DFT results

C substituting for Si at the Σ5 (210)[001] symmetric tilt grain boundary in fluorite NiSi2, one solute atom per 1.30 nm² by r2SCAN (remark: not checked against measurements; the cut leaves faces that lie above the crystal's plain ones) => free-surface segregation energy from its most stable form, off the lattice sites beside an empty Si site, in bulk NiSi2 (negative if bound) (solute at its most stable site on either fracture surface) -2.13 eV